Computed values

[GGA-PBE] beta-Si3N4 in P63/m, started as P63 (remark: doubtful: it includes the strain energy of another functional's geometry): structural energy difference relative to the I-43d form = -99.20 meV per atom